{"compound": "SrZn2GaSi (strontium zinc gallium silicide)", "space_group": "I4mm", "method": "r2SCAN", "unscreened free-electron (Drude) plasma energy [eV]": 4.88, "minimum unscreened plasma energy over polarizations [eV]": 3.57, "energy of the lowest plasmon mode [eV]": 13.20, "αs (opaque sample) [%]": 46, "daylight transmission at 10 nm thickness [%]": 24, "spectral extent of optical hyperbolicity [eV]": 0.21}
{"compound": "intermetallic BaLa2Ru", "space_group": "R3m", "method": "r2SCAN", "unscreened free-electron (Drude) plasma energy [eV]": 1.56, "energy of the lowest plasmon mode [eV]": 9.49, "αs (opaque sample) [%]": 47, "daylight transmission at 10 nm thickness [%]": 26, "spectral extent of optical hyperbolicity [eV]": 0.00, "mean imaginary part of the interband dielectric function from 800 to 2500 nm": 29}
{"compound": "Sc4IrAu2Zn", "space_group": "R-3m", "method": "r2SCAN", "unscreened free-electron (Drude) plasma energy [eV]": 4.53, "minimum unscreened plasma energy over polarizations [eV]": 4.14, "energy of the lowest plasmon mode [eV]": 12.62, "LSPR quality factor −ε′/ε″ (λ = 633 nm)": 0.22, "αs (opaque sample) [%]": 42, "daylight transmission at 10 nm thickness [%]": 41}
{"compound": "YAg2Sb2", "space_group": "Cmcm", "method": "r2SCAN", "unscreened free-electron (Drude) plasma energy [eV]": 4.58, "minimum unscreened plasma energy over polarizations [eV]": 2.77, "energy of the lowest plasmon mode [eV]": 13.12, "αs (opaque sample) [%]": 43, "daylight transmission at 10 nm thickness [%]": 30, "spectral extent of optical hyperbolicity [eV]": 0.00}
{"compound": "FeRh2O6", "space_group": "P-31m", "method": "r2SCAN+U", "unscreened free-electron (Drude) plasma energy [eV]": 1.69, "minimum unscreened plasma energy over polarizations [eV]": 1.63, "energy of the lowest plasmon mode [eV]": 9.76, "αs (opaque sample) [%]": 67, "daylight transmission at 10 nm thickness [%]": 53, "spectral extent of optical hyperbolicity [eV]": 0.00}
{"compound": "intermetallic MgAgZn", "space_group": "Immm", "method": "r2SCAN", "unscreened free-electron (Drude) plasma energy [eV]": 7.50, "minimum unscreened plasma energy over polarizations [eV]": 7.23, "energy of the lowest plasmon mode [eV]": 9.30, "LSPR quality factor −ε′/ε″ (λ = 633 nm)": 1.1, "αs (opaque sample) [%]": 20, "daylight transmission at 10 nm thickness [%]": 23}
{"compound": "Ba3Pd4As4 (barium palladium arsenide)", "space_group": "C2/m", "method": "r2SCAN", "unscreened free-electron (Drude) plasma energy [eV]": 2.95, "minimum unscreened plasma energy over polarizations [eV]": 2.19, "energy of the lowest plasmon mode [eV]": 12.14, "αs (opaque sample) [%]": 56, "daylight transmission at 10 nm thickness [%]": 51, "spectral extent of optical hyperbolicity [eV]": 0.00}
{"compound": "Mo15Se19", "space_group": "R-3c", "method": "r2SCAN", "unscreened free-electron (Drude) plasma energy [eV]": 0.65, "minimum unscreened plasma energy over polarizations [eV]": 0.51, "energy of the lowest plasmon mode [eV]": 21.01, "αs (opaque sample) [%]": 63, "daylight transmission at 10 nm thickness [%]": 37, "spectral extent of optical hyperbolicity [eV]": 0.00}
{"compound": "La3SbSe2", "space_group": "P-3m1", "method": "r2SCAN+rVV10", "unscreened free-electron (Drude) plasma energy [eV]": 3.49, "minimum unscreened plasma energy over polarizations [eV]": 3.29, "energy of the lowest plasmon mode [eV]": 1.46, "transparency window width above the plasmon energy [eV]": 0.00, "αs (opaque sample) [%]": 58, "daylight transmission at 10 nm thickness [%]": 59}
{"compound": "YIrSi", "space_group": "Pnma", "method": "r2SCAN", "unscreened free-electron (Drude) plasma energy [eV]": 2.63, "minimum unscreened plasma energy over polarizations [eV]": 2.13, "energy of the lowest plasmon mode [eV]": 17.96, "αs (opaque sample) [%]": 54, "daylight transmission at 10 nm thickness [%]": 31, "spectral extent of optical hyperbolicity [eV]": 0.00}
{"compound": "ordered Y2ZnIn0.5Al0.5", "space_group": "R-3m", "method": "r2SCAN", "unscreened free-electron (Drude) plasma energy [eV]": 2.68, "minimum unscreened plasma energy over polarizations [eV]": 2.41, "energy of the lowest plasmon mode [eV]": 12.80, "αs (opaque sample) [%]": 45, "daylight transmission at 10 nm thickness [%]": 20, "spectral extent of optical hyperbolicity [eV]": 0.00}
{"compound": "intermetallic Y3AgAl3Sn2", "space_group": "P-62m", "method": "r2SCAN", "unscreened free-electron (Drude) plasma energy [eV]": 3.44, "minimum unscreened plasma energy over polarizations [eV]": 2.90, "energy of the lowest plasmon mode [eV]": 14.07, "LSPR quality factor −ε′/ε″ (λ = 633 nm)": 0.00, "αs (opaque sample) [%]": 44, "daylight transmission at 10 nm thickness [%]": 20}
{"compound": "intermetallic Hf2TiPt", "space_group": "P4/mmm", "method": "r2SCAN", "unscreened free-electron (Drude) plasma energy [eV]": 3.35, "minimum unscreened plasma energy over polarizations [eV]": 3.22, "energy of the lowest plasmon mode [eV]": 12.93, "LSPR quality factor −ε′/ε″ (λ = 633 nm)": 0.21, "αs (opaque sample) [%]": 41, "daylight transmission at 10 nm thickness [%]": 26}
{"compound": "intermetallic NbCuZnIn", "space_group": "Pmmm", "method": "r2SCAN", "unscreened free-electron (Drude) plasma energy [eV]": 4.18, "minimum unscreened plasma energy over polarizations [eV]": 3.96, "energy of the lowest plasmon mode [eV]": 14.14, "αs (opaque sample) [%]": 52, "daylight transmission at 10 nm thickness [%]": 32, "spectral extent of optical hyperbolicity [eV]": 0.00}
{"compound": "BaSrPdSi3 (barium strontium palladium silicide)", "space_group": "Fmmm", "method": "r2SCAN", "unscreened free-electron (Drude) plasma energy [eV]": 2.61, "minimum unscreened plasma energy over polarizations [eV]": 1.39, "energy of the lowest plasmon mode [eV]": 12.01, "αs (opaque sample) [%]": 57, "daylight transmission at 10 nm thickness [%]": 51, "spectral extent of optical hyperbolicity [eV]": 0.00}
{"compound": "intermetallic Sc3Al", "space_group": "P63/mmc", "method": "r2SCAN", "unscreened free-electron (Drude) plasma energy [eV]": 2.70, "minimum unscreened plasma energy over polarizations [eV]": 2.64, "energy of the lowest plasmon mode [eV]": 13.57, "LSPR quality factor −ε′/ε″ (λ = 633 nm)": 0.22, "αs (opaque sample) [%]": 46, "daylight transmission at 10 nm thickness [%]": 33}